Hf₂ZrTa₃Cr₆ in Cmmm; DFT-r2SCAN; formation energy: 0.15 eV/atom
Ca₂La₄Pd₅Pt in I4/mmm; PET-OMat-S (machine-learned potential); formation energy: -0.80 eV/atom
WPdNi in Cmcm; DFT-HSE06; formation energy: 0.02 eV/atom
Ni₆AlSi in P4/mmm; optB88-vdW; formation energy: -0.42 eV/atom
Zn₄SSe₂Te in R3m; DFT-r2SCAN; formation energy: -0.77 eV/atom
Sc₂MgO₄ in R3m; SCAN+rVV10; formation energy: -3.60 eV/atom
Ag2Tl2S3Se in C2; DFT-PBEsol; formation energy: -0.16 eV/atom
Na2In4ICl5 in C2/m; DFT-PBEsol; formation energy: -1.06 eV/atom
MgCd₃S₄ in C2/m; DFT-HSE06; formation energy: -0.87 eV/atom
Li₂PdIn in F4̄3m; PET-OMAD-S (machine-learned potential); formation energy: -0.49 eV/atom
Mg₄HgS₅ in R3m; BLYP; formation energy: -1.39 eV/atom
LiNbOsSi in F4̄3m; RPA@r²SCAN; formation energy: -0.46 eV/atom
MgYScPt2 in I-4m2; DFT-HSE06; formation energy: -1.07 eV/atom
Ta₂Nb₄CN₂ in C2; DFT-HSE06 (remark: doubtful: it includes the strain energy of another functional's geometry); formation energy: -0.96 eV/atom
Co₂NiAl₂ in R3m; AM05 (remark: doubtful: it includes the strain energy of another functional's geometry); formation energy: -0.35 eV/atom
IrAl₂ in P6̄2m; DFT-PBEsol; formation energy: -0.75 eV/atom